r²SCAN+rVV10 run on orthorhombic La2Se5Th in Pnma finished: E_above_hull = 0.0 meV atom⁻¹, energy of cohesion = 5.82 eV/atom, ρ_calc = 6.93 g cm⁻³, SOC-corrected formation energy = -2.277 eV/atom